1. (10-10)-oriented NiSn2F6 surface (#147), 15.2 Å film: DFT (r2SCAN) maximum atom-resolved spin moment 1.752 μB
2. L12 SnPd3 (#221), point defect Sc(Pd), 1 in 24: DFT (LDA) (remark: doubtful: it includes the strain energy of another functional's geometry) substitutional energy -1.18 eV
3. LuSb2O4Cl (#123), point defect N(O), 1 in 16: HISS theoretical maximum gap around the Fermi energy 1.579 eV, total magnetization of the cell 1 μB, maximum atom-resolved spin moment 0.367 μB
4. HgAu4Hf (#12): WC electronic DOS in a window of about ±0.4 eV centered on the Fermi energy 0.331 states/eV per atom
5. SbAs3Te6 (#11), point defect S(Sb), 1 in 4: r2SCAN+rVV10 (remark: doubtful: it includes the strain energy of another functional's geometry) substitutional energy 1.28 eV
6. scheelite ZrGeO4, point defect P(Ge), 1 in 10: N12 total magnetization of the cell 0.995 μB, maximum atom-resolved spin moment 0.244 μB
7. (110)-oriented CoIrTi4 surface (#123), 8.5 Å film: PBEsol+DMFT largest local d moment surviving at long times in the paramagnet 0.323 μB, instantaneous d-shell moment (maximum over sites) 1.680 μB, mass enhancement m*/m 1.268
8. AlIn2AsSb2 (#156), point defect Si(Al) (next to 4 Sb), 25% Si: PBE0 (remark: doubtful: the moment doesn't fit the electron count, so bands are partly filled on this k-mesh) theoretical ε(lowest unoccupied) − ε(highest occupied) 0.000 eV, total magnetization of the cell 0.778 μB, maximum atom-resolved spin moment 0.155 μB
9. (010)-oriented Co5FeZr6 surface (#65), 20.0 Å film: EAM (force field) γ_surf 2.01 J m⁻²
10. MoSTe (Pmmn), sheet, 2 layers: HSE06+D3 theoretical E_gap 1.54 eV
11. GaBiTe2 (R-3m), (10-10) surface, 6.3 Å film: DFT (LDA) (remark: doubtful: it includes the strain energy of another functional's geometry) γ_surf 0.56 J m⁻²
12. (001)-oriented InPd2 surface (#62), 12.4 Å film: hybrid DFT (HSE06) (remark: doubtful: it includes the strain energy of another functional's geometry) γ_surf 1.25 J m⁻²